DFT results

Compound & Space group & Method & Result \\
\hline
monoclinic Cs$_2$CaPaS$_4$ & P2/m & r2SCAN+rVV10 & sizes of spin moments (with spin-orbit coupling, Pa) 0.84 μB \\
La2FePt3Ge4 & P-4m2 & r2SCAN meta-GGA & sizes of spin moments (with spin-orbit coupling, Fe) 2.88 μB \\
Ra2LaIrO6 & Fm-3m & r2SCAN meta-GGA & sizes of spin moments (with spin-orbit coupling, Ir) 0.78 μB; net spin moment (with spin-orbit coupling) 1.81 μB per formula unit \\
tetragonal Y$_5$CoTe$_4$ & I4/m & r2SCAN+rVV10 & sizes of spin moments (with spin-orbit coupling, Co) 0.97 μB \\
rhombohedral Fe$_6$IrGe & R-3m & r2SCAN meta-GGA & sizes of spin moments (with spin-orbit coupling, Ir) 0.94 μB; net spin moment (with spin-orbit coupling) 17.32 μB per formula unit \\
Na2ZnU2(C2O4)6·4H2O & P-1 & r2SCAN+U & sizes of spin moments (with spin-orbit coupling, U) 1.66 μB \\
rhombohedral YUC$_2$ & R-3m & r2SCAN meta-GGA & sizes of spin moments (with spin-orbit coupling, U) 0.74 μB \\
Ta5Mn4Fe & P4/mmm & r2SCAN meta-GGA & sizes of spin moments (with spin-orbit coupling, Fe) 1.41 μB; net spin moment (with spin-orbit coupling) 0.76 μB per formula unit \\
tetragonal Fr$_2$AgF$_8$ & I4/mmm & r2SCAN meta-GGA & sizes of spin moments (with spin-orbit coupling, Ag) 0.37 μB \\
orthorhombic Zr$_3$CoIr$_2$ZnAl$_2$ & Amm2 & r2SCAN meta-GGA & sizes of spin moments (with spin-orbit coupling, Co) 0.94 μB \\
trigonal Cs$_2$KMnI$_6$ & P-3m1 & r2SCAN+U+rVV10 & sizes of spin moments (with spin-orbit coupling, Mn) 4.44 μB; net spin moment (with spin-orbit coupling) 4.06 μB per formula unit \\
monoclinic Cs$_2$Np$_2$VSe$_6$ & C2/m & r2SCAN+rVV10 & sizes of spin moments (with spin-orbit coupling, Np) 3.02 μB; sizes of spin moments (with spin-orbit coupling, V) 2.35 μB; net spin moment (with spin-orbit coupling) 8.75 μB per formula unit \\
cubic Fr$_2$LiGdI$_6$ & Fm-3m & r2SCAN+rVV10 & sizes of spin moments (with spin-orbit coupling, Gd) 6.97 μB; net spin moment (with spin-orbit coupling) 6.97 μB per formula unit \\
monoclinic ZrMnAu$_6$ & C2/m & r2SCAN meta-GGA & sizes of spin moments (with spin-orbit coupling, Mn) 4.35 μB; net spin moment (with spin-orbit coupling) 4.36 μB per formula unit \\
tetragonal VCrPt$_6$ & P4/mmm & r2SCAN meta-GGA & sizes of spin moments (with spin-orbit coupling, V) 1.41 μB; sizes of spin moments (with spin-orbit coupling, Cr) 3.26 μB; sizes of spin moments (with spin-orbit coupling, Pt) 0.12 μB; net spin moment (with spin-orbit coupling) 4.16 μB per formula unit \\
Li2TlNp3Se6 & C2/m & r2SCAN+rVV10 & sizes of spin moments (with spin-orbit coupling, Np) 3.56 μB \\
Y3FeSn3 & C2/m & r2SCAN meta-GGA & sizes of spin moments (with spin-orbit coupling, Fe) 2.76 μB \\
orthorhombic Ti$_4$AgBi & Cmmm & r2SCAN meta-GGA & sizes of spin moments (with spin-orbit coupling, Ti) 0.75 μB \\
triclinic Fr$_2$Np$_3$O$_8$(TeO$_3$)$_2$ & P-1 & r2SCAN meta-GGA & sizes of spin moments (with spin-orbit coupling, Np) 0.75 μB \\
trigonal Ba$_3$In$_2$NpO$_9$ & P-3m1 & r2SCAN meta-GGA & sizes of spin moments (with spin-orbit coupling, Np) 0.94 μB \\
orthorhombic RaPdF$_4$ & Cmc2$_1$ & r2SCAN meta-GGA & sizes of spin moments (with spin-orbit coupling, Pd) 1.29 μB \\
CoAl2TeO8 & Cmmm & r2SCAN+U & sizes of spin moments (with spin-orbit coupling, Co) 0.70 μB \\
Pb3Yb4O12 & P-1 & r2SCAN meta-GGA & sizes of spin moments (with spin-orbit coupling, Yb) 0.85 μB \\
rhombohedral LiCmTe$_2$ & R-3m & r2SCAN+rVV10 & sizes of spin moments (with spin-orbit coupling, Cm) 6.67 μB \\